DFT results

## Li$_{3}$Cu$_{3}$Zn$_{2}$Al$_{6}$SeS$_{13}$ (P1)
DD-r2SCANH with spin-orbit coupling results
calculated band gap E$_{g}$: 3.64 eV

## Sr$_{4}$Bi$_{6}$O$_{13}$ (Amm2)
r2SCAN+rVV10 results
calculated band gap E$_{g}$: 2.33 eV

## CsCu7 (C2/m)
r2SCAN+rVV10 results
calculated band gap E$_{g}$: 0.00 eV

## Lu$_{2}$MnMo$_{2}$O$_{12}$ (Pbcn)
HSE06 results
calculated band gap E$_{g}$: 1.89 eV